Simulation summary

compound & case & theory & remark & core-level O 1s binding-energy shift (relative to its element's mean in the defect-free film) [eV] \\
\hline
amorphous InGaZnO4 & O atom (of a hydroxyl; neighbours Ga at 1.94 Å (which has 5 O), Zn at 2.25 Å (5 O), In at 2.39 Å (5 O); H at 0.969 Å; 0.97 Å from the defect) at an O vacancy holding two H (charge +2; as one H on metal and a hydroxyl; the missing O was bonded to 3 In and 1 Zn; nearest metals In at 2.0 Å, In at 2.3 Å, In at 2.4 Å, Zn at 2.4 Å and Zn at 3.0 Å) & HSE06 ΔSCF on r2SCAN geometries & a learned potential made the glass; without the cell's charged background, about 0.2 eV higher per unit of positive charge & 1.91 \\